First-principles data

Within rev-vdW-DF2, the band of the umbrella of SiH3 bonded to Ge (one mode per cell) at the reacting site after the step SiH4(g) → SiH3* + H* (at neighbouring atoms of two dimers in one row (bare Ge and bare Ge)) on bare Si(001) slab with the (2×1) reconstruction (cell area 2.4 nm²) (remark: the product may have lower forms) is found to have an ω_harm of 821 cm-1.